Calculated properties

At the HSE06 level, a neutral vacant vanadium site (Va_V) in VTa₄N₅ [#187] (40-atom supercell) shows an average DOS within approximately ±0.4 eV of the Fermi level of 0.128 states/eV per atom, a spin polarisation near the Fermi level of 17.97 %, a net spin magnetisation per cell of 1.968 Bohr magnetons and a highest spin moment of any atom of 0.770 Bohr magnetons.
According to r2SCAN, Sn₂Pd₂Te₇Se [#1] has an average DOS within approximately ±0.4 eV of the Fermi level of 0.430 states/eV per atom.
According to HSE06+D3(BJ), a neutral S vacancy (site 1 of 4) in Ti2WMoS8 [Imm2] (24-atom cell) (remark: doubtful: the average over energy may be far from the value at the Fermi level itself, and can even change the other way) has an average DOS within approximately ±0.4 eV of the Fermi level of 0.208 states/eV per atom.
According to PBEsol, a Ce-for-Ti substitution (Ce_Ti) (6-fold site) in ε-TiO (dopant: Ce, 11.1%) (remark: doubtful: the average over energy may be far from the value at the Fermi level itself, and can even change the other way) has an average DOS within approximately ±0.4 eV of the Fermi level of 0.618 states/eV per atom.
At the rev-vdW-DF2 level, Hf2Fe2IrRhAlIn [I212121] shows an average DOS within approximately ±0.4 eV of the Fermi level of 0.352 states/eV per atom.
At the r2SCAN level, Pt₄Si [#129] shows an average DOS within approximately ±0.4 eV of the Fermi level of 0.563 states/eV per atom.
At the HSE12s level, an I-for-Te substitution (I_Te) (site 2 of 2) in SnY₃Te₂ [#15] (on 1 of 12 sublattice sites) shows an average DOS within approximately ±0.4 eV of the Fermi level of 0.309 states/eV per atom.
According to r2SCAN, a Ni-for-Pt substitution (Ni_Pt) in Al₃AuPt₂Zr₃ [#157] (on 1 of 6 sublattice sites) has an average DOS within approximately ±0.4 eV of the Fermi level of 0.493 states/eV per atom.
According to TM, an O-for-F substitution (O_F) (6-fold site) in PdRb₂F₅ [#123] (on 1 of 20 sublattice sites) has an average DOS within approximately ±0.4 eV of the Fermi level of 0.116 states/eV per atom.
According to r2SCAN+SOC, a Ga-for-Si substitution (Ga_Si) (next to 3 Co, 4 Hf, 1 Nb and 1 Si) in CoNbHfSi₂ [#12] (on 1 of 12 sublattice sites) has an average DOS within approximately ±0.4 eV of the Fermi level of 0.561 states/eV per atom.
According to r2SCAN, an Ag-for-Ru substitution (Ag_Ru) in Al₆PtNi₃Ru₂ [#123] (on 1 of 8 sublattice sites) has an average DOS within approximately ±0.4 eV of the Fermi level of 0.361 states/eV per atom.
At the PBEsol level, a neutral C interstitial (Cᵢ) in Ga₃Pt₄ScLa₂ [#115] (30-atom supercell) shows an average DOS within approximately ±0.4 eV of the Fermi level of 0.587 states/eV per atom.
According to LDA, Al₅Cu₂NiCoRu [#38] has an average DOS within approximately ±0.4 eV of the Fermi level of 0.337 states/eV per atom and a highest spin moment of any atom of 0.000 Bohr magnetons.
At the r2SCAN level, a neutral N vacancy in V3N2 [R-3c] (40-atom cell) shows an average DOS within approximately ±0.4 eV of the Fermi level of 0.638 states/eV per atom.
At the AM05 level, Rh₅NiMg₅P [#1] (large pair separation) shows an average DOS within approximately ±0.4 eV of the Fermi level of 0.330 states/eV per atom.
At the PBEsol level, a Cu-for-Ni substitution (Cu_Ni) in AuNiTi₂ [#99] (on 1 of 8 sublattice sites) shows an average DOS within approximately ±0.4 eV of the Fermi level of 0.838 states/eV per atom.
At the TM level, a neutral vacant N site (Va_N) (site 1 of 3) in Ti₈N₄O [#115] (26-atom supercell) shows an average DOS within approximately ±0.4 eV of the Fermi level of 0.640 states/eV per atom.
According to r2SCAN+D3(BJ), Sb substituting for Nb (site 1 of 2) in Nb3S4 [P-3m1] (1 in 12) has an average DOS within approximately ±0.4 eV of the Fermi level of 0.343 states/eV per atom.
According to LDA, CuCrSnSe4 [Imma] has an average DOS within approximately ±0.4 eV of the Fermi level of 0.333 states/eV per atom, a spin polarisation near the Fermi level of 23.40 % and a highest spin moment of any atom of 2.877 Bohr magnetons.
At the PBEsol level, a neutral O interstitial (Oᵢ) in IrFe₄Cr [#216] (24-atom supercell) (remark: doubtful: the cells may differ in a second way, such as a distortion that only some of them made, so their differences needn't come from the stated change) shows an average DOS within approximately ±0.4 eV of the Fermi level of 1.178 states/eV per atom, a spin polarisation near the Fermi level of -0.44 %, a net spin magnetisation per cell of 2.744 Bohr magnetons and a highest spin moment of any atom of 1.396 Bohr magnetons.
According to r2SCAN+SOC, Pt2BiSb [P-6m2] has an average DOS within approximately ±0.4 eV of the Fermi level of 0.477 states/eV per atom.
According to r2SCAN, a neutral vacant N site (Va_N) (site 1 of 3) in Hf₃CN₂ [#123] (48-atom supercell) has an average DOS within approximately ±0.4 eV of the Fermi level of 0.250 states/eV per atom.
At the r2SCAN level, a neutral N interstitial (Nᵢ) in Ni₃CaSi₂ [#191] (36-atom supercell) shows an average DOS within approximately ±0.4 eV of the Fermi level of 0.488 states/eV per atom.
At the PBEsol level, a Pd-for-Ga substitution (Pd_Ga) in GaCr₂C MAX phase (on 1 of 8 sublattice sites) shows an average DOS within approximately ±0.4 eV of the Fermi level of 0.881 states/eV per atom.
According to LDA, a neutral vacant Sc site (Va_Sc) (site 5 of 5) in ordered Sc₃Ga₀.₂₅Al₀.₇₅ [#123] (32-atom supercell) has an average DOS within approximately ±0.4 eV of the Fermi level of 1.300 states/eV per atom.
According to r2SCAN, a neutral Li interstitial (Liᵢ) in ordered ScAs₀.₅Sb₀.₅ [#194] (32-atom supercell) has an average DOS within approximately ±0.4 eV of the Fermi level of 0.287 states/eV per atom.
According to r2SCAN, Pd substituting for Ni (site 2 of 3) in Mn2Pt3Ni5 [P4/mmm] (20% Pd) has an average DOS within approximately ±0.4 eV of the Fermi level of 0.760 states/eV per atom, a spin polarisation near the Fermi level of -43.75 %, a net spin magnetisation per cell of 12.35 Bohr magnetons and a highest spin moment of any atom of 3.925 Bohr magnetons.
According to LDA, Au₄Fe₁₅AlZr₄ [#160] has an average DOS within approximately ±0.4 eV of the Fermi level of 0.943 states/eV per atom, a spin polarisation near the Fermi level of -37.88 % and a highest spin moment of any atom of 2.068 Bohr magnetons.
According to HSE06, a neutral vacant Au site (Va_Au) in Cu₄AuZr [#216] (24-atom supercell) has an average DOS within approximately ±0.4 eV of the Fermi level of 0.372 states/eV per atom.
At the r2SCAN+D3(BJ)-ATM level, Ti2Rh9Zn [P4/mmm] shows an average DOS within approximately ±0.4 eV of the Fermi level of 0.848 states/eV per atom.
At the optB88-vdW level, a Sn-for-Al substitution (Sn_Al) (site 1 of 3) in Al₁₀Cu₄Ru [#139] (on 1 of 20 sublattice sites) shows an average DOS within approximately ±0.4 eV of the Fermi level of 0.366 states/eV per atom.
At the r2SCAN+SOC level, Hf substituting for Nb in Sc2NbSi2 [P4/mbm] (1 in 6) shows an average DOS within approximately ±0.4 eV of the Fermi level of 0.772 states/eV per atom.